Simulation summary

GeV$_{2}$O$_{4}$F$_{2}$ (space group Pnma)
functional: HSE06
theoretical minimum direct band gap: 3.14 eV

Ba$_{3}$Bi$_{2}$(PO$_{4}$)$_{4}$ (space group C2/c)
functional: r²SCAN
theoretical minimum direct band gap: 4.54 eV
theoretical fundamental gap including spin–orbit effects: 3.76 eV

Mg$_{6}$Se$_{5}$S (space group C2/m)
functional: HSE06
theoretical minimum direct band gap: 2.88 eV
theoretical fundamental gap including spin–orbit effects: 2.64 eV
theoretical direct band gap with SOC: 2.87 eV

La$_{3}$CoInS$_{7}$ (space group P6$_{3}$)
functional: HSE06
theoretical minimum direct band gap: 2.18 eV